We ran r2SCAN+rVV10 on monoclinic Cl8 H2 Hf1 Tl1 (C2/m, #12) and found that its real part of the dielectric function at 633 nm is 3.3 and its imaginary dielectric function ε2(633 nm) is 0.44.

We ran r2SCAN+rVV10 on hexagonal As1 S3 Se1 Tl3 (P63, #173) and found that its calculated direct band gap is 1.66 eV and its calculated fundamental gap including spin–orbit effects is 1.44 eV.

We ran DFT (r2SCAN) on monoclinic Au1 Cu1 S3 Se1 (P21/m, #11) and found that its energy above hull (E_hull) is 47 meV atom⁻¹, its cohesive energy is 3.21 eV per atom, its ρ is 5.87 g cm⁻³ and its formation energy E_f calculated with spin–orbit coupling (SOC) is -0.100 eV per atom.

We ran DFT (r2SCAN) on NbV2Pd6 (C2/m) and found that its product of resistivity and electron mean free path along the least favourable axis is 65.6 ×10⁻¹⁶ Ω m².